Computed values

harmonic transition-state theory on rev-vdW-DF2 predicts that the reaction CH3CH2C* → CH3CHC* + H* on Si-terminated ZrSi2(021) (axes c < a < b) (remark: this method missed its lab check on barriers) has a log₁₀ of the forward rate constant k_f (s⁻¹) at 200 °C of 5.5, a log₁₀ of the forward rate constant k_f (s⁻¹) at 300 °C of 6.7, a log₁₀ of the forward rate constant k_f (s⁻¹) at 400 °C of 7.6 and a log10(k_rev/s⁻¹) at 300 °C, per site at unit coverages of 6.8.